DFT results

Formula & Space group & System & observed & Method & Remark & Result \\
\hline
tetragonal VTaC$_{2}$ & #123 & - & - & DFT (PBE) & - & formation energy -0.52 eV per atom \\
orthorhombic Rh$_{3}$Te$_{2}$ & #63 & (100) slab, 7.4 Å thick film & - & DFT (PBEsol) & - & work function 4.58 eV \\
trigonal Cd$_{3}$Zn$_{3}$S$_{5}$Se & #156 & neutral v$_{\mathrm{Zn}}$ defect (site 1 of 3), 36-site supercell & - & DFT (PBEsol) & doubtful: the moment doesn't fit the electron count, so bands are partly filled on this k-mesh & net spin moment of the cell 1.111 μB; largest spin moment on one atom 0.137 μB \\
tetragonal VLu$_2$AsS$_8$ & I$\bar{4}$m2 & - & - & vdW-DF-C09 & - & volume 23.2 Å³ per atom \\
orthorhombic ordered Si$_{0.75}$Ge$_{0.25}$ & #44 & - & - & AM05 & - & theoretical widest gap near the Fermi level 0.227 eV; theoretical gap between filled and empty levels 0.227 eV \\
defect chalcopyrite mercury selenogallate & - & neutral Se$_{\mathrm{Ga}}$ defect (site 2 of 2), 35-site supercell & - & r2SCAN+D4 & - & net spin moment of the cell 1 μB \\
HfTaMoSi6 & P2 & Pb substituting for Ta, 1 in 4 & - & DFT (PBEsol) & - & substitution energy 6.01 eV \\
trigonal niobium hemicarbide (Nb$_{2}$C) & #164 & - & - & DFT (PBE) & - & density of states within about 0.2 eV of the Fermi level 0.461 states/eV per atom \\
Fe3Ge & Pm-3m & (111) surface, 4.2 Å film & - & DFT (r2SCAN) & - & net magnetic moment 2.05 μB per atom \\
triclinic Al$_{4}$BAs$_{4}$Sb & #1 & Ge$_{\mathrm{Al}}$ defect (site 1 of 4), 1/12 substitution & - & DFT (PBEsol) & - & lattice constant a 3.966 Å; lattice constant b 5.581 Å; lattice constant c 10.52 Å; mean distance from the doped site to its 4 nearest neighbours 2.552 Å; change in volume per atom 0.202 % \\
orthorhombic Pd$_{4}$Co$_{2}$Si$_{3}$ & #38 & (010) slab, 10.3 Å thick film & - & DFT (PBEsol) & - & work function 4.88 eV \\
Li2NbBiO6 & R-3 & - & - & SevenNet-l3i5 (machine-learned potential) & - & lowest optical phonon at the zone centre (negative if imaginary) 112.2 cm⁻¹ \\
ilmenite-type manganese metagermanate & - & Bi$_{\mathrm{Ge}}$ defect, 1/8 substitution & - & hybrid DFT (HSE06) & - & theoretical widest gap near the Fermi level 2.267 eV; theoretical gap between filled and empty levels 0.498 eV; net spin moment of the cell 1 μB; largest spin moment on one atom 4.545 μB \\
InSe & R3m & - & hole mass 0.73 m_e (γ, in the basal plane, photoluminescence) & PBE+D3(BJ) & - & hole mass (harmonic mean over directions) 0.108 m_e \\
SnGe3 & P63mc & Al substituting for Sn, 12.5% Al & - & optB88-vdW & - & density of states within about 0.4 eV of the Fermi level 0.129 states/eV per atom \\
Ge4Se3Te & - & sheet & - & WC & doubtful: the k-mesh, or the interpolation on it, may be too coarse & ionization potential 4.27 eV \\
GaAlO3 & R3c & Ge substituting for Al, 1 in 8 & - & DFT (PBEsol) & - & lattice constant a 4.928 Å; lattice constant c 13.28 Å; mean distance from the doped site to its 6 nearest neighbours 2.023 Å; change in volume per atom 2.190 % \\
monoclinic Al$_{4}$HfZrC$_{5}$ & #8 & N$_{\mathrm{C}}$ defect (site 5 of 5), 1/15 substitution & - & DFT-LDA & - & density of states within about 0.4 eV of the Fermi level 0.134 states/eV per atom \\
MoO3-II & P21/m & Ta substituting for Mo, 1 in 8 & undoped MoO3 (Pnma): band gap 2.9 eV (crystalline) & LDA+U & - & theoretical widest gap near the Fermi level 1.395 eV; theoretical gap between filled and empty levels 0.000 eV \\
wurtzite CdS & P63mc & (10-10) surface, 14.6 Å film & bulk CdS (P63mc): band gap 2.42 eV (bulk) & HSE06@PBE & - & theoretical smallest direct gap 2.213 eV \\
monoclinic magnesium metasilicate (MgSiO$_{3}$) & #12 & - & MgSiO3 (enstatite, Pbca): band gap 8.8 eV (300 K, normal-incidence specular reflectance) & HSE06@PBE & - & theoretical band gap 6.51 eV \\
ZnO & F-43m & (110) surface, 11.3 Å film & ZnO (P63mc): electron affinity 4.3 eV & DFT (r2SCAN) & - & electron affinity 4.63 eV \\
Al4P3As & R3m & (11-20) surface, 3.9 Å film & - & DFT (PBE) & - & theoretical smallest direct gap 2.260 eV \\
cubic ordered Ta$_{0.75}$Nb$_{0.25}$ & #225 & - & - & DFT (PBE) & - & volume 18.2 Å³ per atom \\